| Crystal | Symmetry | System | Functional | Remark | Result |
|---|---|---|---|---|---|
| SrMg2Ir2 | - | thin film exposing the (100) face, thickness ≈ 11 Å, indices referred to the ordered cell, Rh substituted for the outermost Ir | GGA-PBEsol | - | work function 3.73 eV |
| NaAgN2O4 | Fdd2 | (100) surface, 9.6 Å film | CHGNet 0.3.0 (machine-learned potential) | - | surface energy 0.16 J/m² |
| MgInBr3 | Pnma | Te_Br defect (1-fold site), 8.33% Te-doped | r2SCAN meta-GGA | doubtful: the moment doesn't fit the electron count, so bands are partly filled on this k-mesh | net spin moment of the cell 0.600 μB; largest spin moment on one atom 0.221 μB |
| PbSn5Te6 (010) | C2/m | d_slab = 13.4 Å | r2SCAN meta-GGA | - | surface energy 0.23 J/m² |